Simulation summary

compound  space group  case  functional  remark  result
an antiparallel bilayer of PtSe2 in AbC CbA stacking  -  under a vertical pressure of 4 GPa, sites lettered from the bottom, anions in capitals  r2SCAN+rVV10  not checked against measurements  relative energy (enthalpy) vs. AbC AcB stacking 348.22 meV per unit cell; interlayer distance between facing atomic planes 3.371 Å
gaseous Sn(SMe)4  -  name: tetrakis(methanethiolato)tin  ωB97M-V//ωB97X-D3(BJ)  not checked against measurements  ionisation energy (vertical) 8.86 eV; ionization energy (adiabatic) 8.22 eV; adiabatic electron affinity (AEA) 1.13 eV; anion VDE 2.32 eV
gaseous WHF5⁻  -  doublet, anion of: pentafluorohydridotungsten  ωB97X-D3(BJ)  -  lowest spin population on an individual fluorine atom from Hirshfeld analysis 0.00; most positive spin population of an individual fluorine atom from Hirshfeld analysis 0.07
W substituting for one Si atom in the outermost atomic layer of Si-terminated Mo₃Si(110)  -  -  rev-vdW-DF2  this method missed its lab check on pure metals  substitution energy of W for Si relative to bulk W and bulk Si 3.05 eV; energy of segregation from the corresponding site 3.2 Å deep to this site (negative if favorable) 0.99 eV
*CH₃C(C)N → *CH₃CC + *N over Co(0001)  -  -  optB88-vdW//rev-vdW-DF2  not checked against measurements  reaction energy relative to isolated adsorbed species, without coadsorbate interactions -0.25 eV
amorphous In-Ga-Zn oxide (In:Ga:Zn = 3:1:1)  -  O atom (bonded to 3 In; to 4 In without the defect; 3.21 Å from the defect) at an O vacancy holding two H (charge +2; as one H on metal and a hydroxyl; the missing O was bonded to 3 In and 1 Ga; nearest metals Ga at 1.7 Å, In at 2.3 Å, In at 2.6 Å, In at 2.9 Å and In at 3.3 Å)  LAK on r2SCAN geometries  such values missed their lab check; a learned potential made the glass  ¹⁷O quadrupole coupling C_Q (eQV_zz/h) -5.18 MHz
amorphous ternary oxide containing gallium and zinc in a mole ratio of 1 to 2  -  Zn atom (bonded to 2 O and 1 H; to 4 O without the defect; 1.64 Å from the defect) at interstitial H (charge -1; as H on metal; nearest metals Zn at 1.6 Å, Zn at 1.6 Å, Zn at 2.6 Å, Zn at 2.8 Å and Zn at 3.5 Å)  r²SCAN  not checked against measurements; a learned potential made the glass; usually not the lowest form at this charge; includes a lasting rearrangement of the glass; without the cell's charged background, about 0.2 eV higher per unit of positive charge; with the core hole its sign may differ  Zn 1s binding energy shift without final-state effects, relative to the Zn average in the defect-free film 0.85 eV; Zn 1s binding energy shift in the initial-state approximation, relative to the same atom without the defect 0.52 eV
the gas-phase reaction PHMe2 → PMe2 + H  -  -  r2SCAN-D4//PBE0-D3(BJ)  -  bond dissociation energy at 298 K (as an enthalpy) 319.2 kJ/mol
layered-hexagonal ZnO with zero layer buckling imposed  -  coherent with the wurtzite (0001) plane under +3% biaxial strain  r²SCAN  the same calculation in HSE06 missed its lab check  calculated bandgap 1.50 eV
Si2N2O  Cmc21  B on Si's site next to O on N's site, charge 0, atom: O with 2 Si at 1.64 to 1.65 Å, part of the defect  PBEsol ΔSCF on r2SCAN geometries  such values missed their lab check  EB(O 1s) − EB(O 1s, perfect crystal) 0.38 eV
amorphous In-Zn oxide (In:Zn = 1:2)  -  H atom (of a hydroxyl; nearest O at 0.989 and 1.83 Å; its O has Zn at 1.99 Å (which has 4 O), Zn at 2.13 Å (4 O), In at 2.29 Å (6 O)) at interstitial H (charge +1; as a hydroxyl; nearest metals Zn at 2.5 Å, Zn at 2.5 Å, In at 2.7 Å, In at 2.9 Å and Zn at 3.1 Å)  r²SCAN  such values missed their lab check, which had only other elements; a learned potential made the glass; includes a lasting rearrangement of the glass  C_Q(²H) 0.223 MHz; asymmetry ηQ of the quadrupole coupling tensor 0.04
monoclinic ZrO₂(1̄11), hydroxylated (4.5 bridging OH per nm²)  -  tricarbonyl(trimethylenemethane)ruthenium adsorbed on a full inhibitor layer of trimethoxy(propyl)silane (bound by Si(nPr)(OMe)3 + H* → SiC5H13O2* + CH4O; 2.3 per nm²), 1.33 nm² supercell  HSE06-D3(BJ)//r2SCAN+rVV10  not checked against measurements; includes a rearrangement of the surface  non-dissociative adsorption energy (negative if bound) -0.58 eV